First-principles data

Q: What does DFT-PBEsol give for the band of the Hf-O stretch of OH bonded to Hf (mixed with the bend of OH bonded to Hf; one mode per cell) at the reacting site after the step Hf-O-H* + SiMe3(NMe2) → Hf-O-SiMe3* + HNMe2 (earlier: HfCl4 binds at O-H and loses Cl as HCl, then H2O replaces the grafted group's Cl with OH, releasing HCl (three times)) on α-cristobalite SiO₂(101) surface with 4.9 single silanol groups per nm² (A_cell = 1.6 nm²) (remark: another conformer than in r2SCAN+rVV10; the product may have lower forms)?
A: The average length of the bonds undergoing the stretching vibration is 1.998 Å.